Calculated properties

We ran rev-vdW-DF2 on CO2* → CO* + O* on Mo(110) precovered with 5.3 C/nm² (periodic surface cell of 1.12 square nanometres) (remark: this method missed its lab check on clean surfaces' barriers; the layer has a lower arrangement that the search missed; the surface itself rearranges) and found that its energy of the transition state less that on the clean surface, both relative to the gas is -0.35 eV.

We ran RPBE//rev-vdW-DF2 on the reaction Ru(C6H6)(chd)* → Ru(cyclo[CCHCHCHCHCH])(chd)* + H* on Ru(0001) precovered with 7.5 H per nm² (1.59 nm² cell, chd: 1,3-cyclohexadiene) and found that its energy of the transition state less that on the clean surface, both relative to the gas is 0.24 eV.